According to r2SCAN+U, cubic Li1 Mo1 O2 (Fd-3m) has a formation energy of -2.1 eV/atom.
According to r2SCAN meta-GGA, cubic Hf1 Sn1 (P2<sub>1</sub>3) has a formation energy of -0.3 eV/atom.
According to r2SCAN meta-GGA, CaCd(AsO4)(OH) (Pnnm) has a formation energy of -1.9 eV/atom.
At the r2SCAN meta-GGA level, SmScO3 (Pnma) shows a formation energy of -3.8 eV/atom.